DFT results

zircon-type hafnium silicate, Mo interstitial defect; HSE06 hybrid DFT (remark: a lower state may be missing; this method missed its lab check on levels); ZPL energy for hole capture by the +1 charge state 4.16 eV; relaxation energy for hole capture in charge state +1 0.98 eV; ⟨ħω⟩ (h⁺ capture, initial q = +1) 74 meV; lower-bound estimate of the Huang–Rhys parameter S for hole trapping in charge state +1 13.3; ΔEb (classical, nonradiative hole capture, q = +1) 2.57 eV; photoluminescence peak energy for radiative recombination of a valence-band hole with the defect in charge state +1 3.18 eV
near-interface Ga vacancy in an a-Al2O3/a-InGa3Zn2O8 stack, 2.2 Å from interface 1 on the amorphous InGa3Zn2O8 side; TASK (remark: one site in one model; one charge is only metastable; the glass itself may hold the carrier; the same calculation in HSE06 missed its lab check); +2/+1 trap level above the valence band edge of amorphous InGa3Zn2O8 -0.40 eV
the gas-phase reaction Ni(dmap)2 → Ni(CH3NCH2CH(CH3)O)(dmap) + CH3, dmap: 1-dimethylamino-2-propoxide; PBE0-D3(BJ) (remark: not checked against measurements; a ground state's spin is unsure); ΔH_rxn at 298 K 281.9 kJ mol⁻¹; reaction entropy at 298 K and 1 bar 187 J/(mol K)
amorphous SiO2 with 4.1 OH/nm², MoCl5 adsorbed on a full inhibitor layer of trimethoxy(propyl)silane (bound by Si(nPr)(OMe)3 + H* → SiC5H13O2* + CH4O; 2.8 per nm²), cell footprint 1.45 nm²; r2SCAN+rVV10 (remark: not checked against measurements; one patch of a glass that a learned potential made; the slab has a lower form); molecular adsorption energy, E(surface + molecule) − E(surface) − E(molecule) -0.54 eV